At the LDA level, tetragonal BaCoRhGe$_2$ in I$\bar{4}$m2 (remark: doubtful: it includes the strain energy of another functional's geometry) shows a ΔH$_f$ of -0.59 eV/atom. According to LDA, monoclinic GaBNP in C2/m (remark: doubtful: it includes the strain energy of another functional's geometry) has a ΔH$_f$ of -0.40 eV/atom. According to r2SCAN, tetragonal SrBe$_2$P$_2$ in I4/mmm has a ΔH$_f$ of -0.84 eV/atom. According to PET-OMAD-S (machine-learned potential), hexagonal Ag$_3$ZnIn$_3$ in P6$_3$/mmc has a ΔH$_f$ of 0.01 eV/atom. At the PET-OMat-S (machine-learned potential) level, orthorhombic LaCeIr$_2$Ga$_6$ in Amm2 shows a ΔH$_f$ of -0.64 eV/atom. At the rVV10 level, NbTi2Mo2S10 in Cm shows a ΔH$_f$ of -1.09 eV/atom. At the PBEsol level, monoclinic Zn$_4$SnPbGe$_2$As$_8$ in C2 shows a ΔH$_f$ of -0.09 eV/atom. At the r2SCAN level, cubic Rb$_3$CoH$_6$ in Fm$\bar{3}$m shows a ΔH$_f$ of -0.28 eV/atom. At the PBEsol level, monoclinic Ti$_2$CdAu in P2$_1$/m shows a ΔH$_f$ of -0.25 eV/atom. At the r2SCAN level, orthorhombic Y$_3$AsP$_2$O$_{12}$ in C222 shows a ΔH$_f$ of -2.86 eV/atom. At the SCAN+rVV10 level, AcAt3 in P63/m (remark: doubtful: it includes the strain energy of another functional's geometry) shows a ΔH$_f$ of -1.74 eV/atom. At the vdW-DF2 level, AgCNTe in Pnnm (remark: doubtful: it includes the strain energy of another functional's geometry) shows a ΔH$_f$ of 0.34 eV/atom. At the MACE-MPA-0 (machine-learned potential) level, Ba5Ta2Nb2O15 in P3m1 shows a ΔH$_f$ of -3.09 eV/atom. According to HSE06, K2PbSeTe in P21/m has a ΔH$_f$ of -0.92 eV/atom. At the LDA level, AgCu2 in P-3m1 shows a ΔH$_f$ of 0.13 eV/atom. At the vdW-DF3-opt1 level, Sc4InAl2N7 in R-3m (remark: doubtful: it includes the strain energy of another functional's geometry) shows a ΔH$_f$ of -1.59 eV/atom.